Simulation summary

HfO₂ (#29), nearest-neighbor Oᵢ–Hᵢ pair, charge 0, spin 1/2, about C1 symmetry, nucleus: Hf with 7 O at 2.09 to 2.21 Å, 3.6 Å from the atom with the most spin | HSE06 (remark: this charge is never the stable one; the electron may be partly the host's own; the isotropic part lacks core polarization) | ¹⁷⁷Hf Fermi contact hyperfine interaction: -11.1 MHz | ¹⁷⁷Hf anisotropic hyperfine parameter b (A∥ = a + 2b): 0.77 MHz